DFT results

At the HSE level, ZnInF<sub>3</sub> (Cmcm) shows a theoretical VBM–CBM gap of 0.61 eV. At the HSE level, SrAg2PbF8 (Pmmm) shows a theoretical VBM–CBM gap of 1.03 eV. According to r²SCAN, TaCr<sub>2</sub> (P6<sub>3</sub>/mmc) has a theoretical VBM–CBM gap of 0.00 eV. At the HSE level, Ac<sub>2</sub>U<sub>2</sub>O<sub>7</sub> (Fd-3m) shows a theoretical VBM–CBM gap of 1.71 eV. According to HSE, Li2CrOsO6 (P21/c) has a theoretical VBM–CBM gap of 0.90 eV. At the r²SCAN level, ZrAl2B28 (P1) shows a theoretical VBM–CBM gap of 0.25 eV. According to HSE, K<sub>2</sub>Li<sub>2</sub>SeS (P4mm) has a theoretical VBM–CBM gap of 3.80 eV. At the r²SCAN level, D024 HfPt<sub>3</sub> (P6<sub>3</sub>/mmc) shows a theoretical VBM–CBM gap of 0.00 eV. At the r²SCAN level, Cu<sub>2</sub>Zn<sub>3</sub> (Imma) shows a theoretical VBM–CBM gap of 0.00 eV. According to HSE, Na5Pr4Ge4O16F (I-4) (remark: 4f levels left out) has a theoretical VBM–CBM gap of 5.57 eV. According to HSE, orthorhombic UPr₂Se₅ (Pnma, No. 62) (remark: 4f levels left out) has a theoretical VBM–CBM gap of 1.43 eV. At the HSE level, CsGdMgSe<sub>3</sub> (Cmcm) shows a theoretical VBM–CBM gap of 3.28 eV.